DFT results

When a Zn atom (bonded to 4 O; 2.93 Å from the defect) at interstitial H (charge -1; as H on metal; nearest metals In at 1.8 Å, Zn at 2.2 Å, Zn at 2.9 Å, Zn at 2.9 Å and Ga at 3.1 Å) in amorphous phase of In-Ga-Zn-O with 1:3:2 cation stoichiometry is calculated with r2SCAN (remark: not checked against measurements; a learned potential made the glass; usually not the lowest form at this charge; includes a lasting rearrangement of the glass; without the cell's charged background, about 0.2 eV higher per unit of positive charge; with the core hole its sign may differ), the initial-state Zn 1s binding energy relative to the average for zinc in the defect-free film is 0.52 eV and the Zn 1s binding energy shift without final-state effects, relative to the same atom in the absence of the defect is 0.01 eV.